First-principles data

Task: estimate the HSE06 + one-dimensional multiphonon theory result for a nearest-neighbor N_O–N_O pair in monoclinic hafnium dioxide (on O bonded to 3 Hf at 2.08 Å on average and O bonded to 3 Hf at 2.08 Å on average, magnetization 1 μB per cell at charge +3 and 2 μB per cell at charge +2, not the lowest-energy form at charge +2) (remark: it has rearranged away from the named sites; the host also self-traps holes; the repulsion is overstated; depends on where the coupling is taken; such values missed their lab check badly, and real capture can be far faster).
Answer: direct nonradiative multiphonon hole capture cross section at room temperature, initial charge state +2 2e-21 cm², direct nonradiative multiphonon hole capture cross section at T = 150 K, initial charge state +2 2.6e-23 cm², direct nonradiative multiphonon hole capture cross section at T = 450 K, initial charge state +2 2.1e-20 cm², hole capture coefficient Cp at room temperature by direct multiphonon capture, initial charge state +2 1.3e-14 cm³/s and Ea(σp) near 300 K, q = +2 before capture 0.16 eV